Simulation summary

Compound, Symmetry, System, Functional, Average hole effective mass (G0W0) [m₀]
cubic aluminium arsenide, -, "start: r²SCAN, carriers: holes", "G₀W₀@r²SCAN, with spin-orbit coupling where it matters, averaged at 300 K, over all directions", 0.58
LuOI, P4/nmm, "start: r²SCAN, carriers: holes", "G₀W₀@r²SCAN, with spin-orbit coupling where it matters, averaged at 300 K, over all directions", 0.78